We ran MACE-MPA-0+D3(BJ) (machine-learned potential) on CdMgTe5Zn3 (space group R3m) and found that its C44 is 12.51 GPa, its ν_VRH is 0.353, its polycrystalline longitudinal sound velocity is 3.602 km/s, its transverse elastic wave velocity in the polycrystal is 1.716 km/s and its Debye temperature derived from elastic moduli is 183.4 K. When Hg4Se3Te (space group P3m1) is calculated with PET-MAD-S 1.6 (machine-learned potential), the C44 is 9.49 GPa, the ν_VRH is 0.375, the polycrystalline longitudinal sound velocity is 2.775 km/s, the transverse elastic wave velocity in the polycrystal is 1.240 km/s and the Debye temperature derived from elastic moduli is 132.3 K. When hexagonal WSi2 (space group P6222) is calculated with r2SCAN, the C44 is 155.3 GPa, the ν_VRH is 0.218, the polycrystalline longitudinal sound velocity is 6.780 km/s, the transverse elastic wave velocity in the polycrystal is 4.071 km/s and the Debye temperature derived from elastic moduli is 565.1 K. Experimentally, WSi2 (I4/mmm) has a Poisson's ratio of 0.14 and a Debye temperature of 715 K. We ran PET-OMAD-S+D3(BJ) (machine-learned potential) on HgMgS2 (space group R-3m) and found that its C44 is 16.18 GPa, its ν_VRH is 0.293, its polycrystalline longitudinal sound velocity is 3.950 km/s, its transverse elastic wave velocity in the polycrystal is 2.135 km/s and its Debye temperature derived from elastic moduli is 250.8 K. We ran PET-OMat-S (machine-learned potential) on Nb8Cu (space group I4/mmm) and found that its C44 is 34.33 GPa, its ν_VRH is 0.398, its polycrystalline longitudinal sound velocity is 5.112 km/s, its transverse elastic wave velocity in the polycrystal is 2.105 km/s and its Debye temperature derived from elastic moduli is 272.0 K. When N3NbVZr (space group P6322) is calculated with MACE-MPA-0 (machine-learned potential), the C44 is 91.37 GPa, the ν_VRH is 0.328, the polycrystalline longitudinal sound velocity is 7.721 km/s, the transverse elastic wave velocity in the polycrystal is 3.909 km/s and the Debye temperature derived from elastic moduli is 588.0 K. When AlFe4Sn2V (space group R-3m) is calculated with PET-OMat-S (machine-learned potential), the C44 is 78.44 GPa, the ν_VRH is 0.302, the polycrystalline longitudinal sound velocity is 5.912 km/s, the transverse elastic wave velocity in the polycrystal is 3.150 km/s and the Debye temperature derived from elastic moduli is 442.4 K. We ran PET-MAD-S 1.6 (machine-learned potential) on BeCd2ZnSe4 (space group R3m) and found that its C44 is 18.39 GPa, its ν_VRH is 0.326, its polycrystalline longitudinal sound velocity is 3.984 km/s, its transverse elastic wave velocity in the polycrystal is 2.023 km/s and its Debye temperature derived from elastic moduli is 233.2 K. When Li3PTe4 (space group P-43m) is calculated with HSE06, the C44 is 2.32 GPa, the ν_VRH is 0.287, the polycrystalline longitudinal sound velocity is 1.999 km/s, the transverse elastic wave velocity in the polycrystal is 1.092 km/s and the Debye temperature derived from elastic moduli is 106.1 K. We ran SevenNet-l3i5 (machine-learned potential) on Cu2Zr3 (space group I4/mmm) and found that its C44 is 37.82 GPa, its ν_VRH is 0.342, its polycrystalline longitudinal sound velocity is 4.325 km/s, its transverse elastic wave velocity in the polycrystal is 2.118 km/s and its Debye temperature derived from elastic moduli is 265.9 K. Experiment gives Cu2Zr3 (amorphous) a Debye temperature of 180 K. When MoTa5 (space group P4/mmm) is calculated with PET-MAD-S 1.6 (machine-learned potential), the C44 is 65.46 GPa, the ν_VRH is 0.329, the polycrystalline longitudinal sound velocity is 3.826 km/s, the transverse elastic wave velocity in the polycrystal is 1.931 km/s and the Debye temperature derived from elastic moduli is 247.3 K. When AlC2SbZr4 (space group P-6m2) is calculated with MACE-MPA-0 (machine-learned potential), the C44 is 88.33 GPa, the ν_VRH is 0.278, the polycrystalline longitudinal sound velocity is 6.306 km/s, the transverse elastic wave velocity in the polycrystal is 3.497 km/s and the Debye temperature derived from elastic moduli is 446.3 K.